First-principles data

α-cristobalite SiO2(101) surface with 4.9 single silanol groups per nm², band of the O-H stretch of weakly hydrogen-bonded OH bonded to Si (the higher in wavenumber of 2 such; 2 modes per cell) at the reacting site before the step O-H* + SiMe2(NMe2)2 → O-SiMe2(NMe2)* + HNMe2, A_cell = 1.6 nm²
functional: GGA-PBEsol
remark: such values missed their lab check in r2SCAN+rVV10
harmonic wavenumber (intensity-weighted mean): 3589 cm-1